Simulation summary

crystal	space group	theory	remark	formation energy [eV per atom]
Ag2Ir5	I4/mmm	optB88-vdW	doubtful: it includes the strain energy of another functional's geometry	0.13